Simulation summary

Task: estimate the r2SCAN result for Mn substituting for Mo at the coincidence interface of tetragonal MoSi2(110) with Si-terminated 3C-SiC(111) (solute coverage 1 atom per 0.71 nm², 4:9 coincidence cell, 0.1° rotation, SiC strained -2% and -2.3%) (remark: not checked against measurements; an idealized interface, with no sites tried inside the SiC).
Answer: fracture-surface segregation energy of a substitutional solute relative to bulk MoSi2, solute on the MoSi2 side (negative if bound) -1.36 eV